Simulation summary

[r2SCAN+rVV10] Hg₂Ga (space group P6̄2m): N(E) within ~0.2 eV of EF = 0.367 states/eV per atom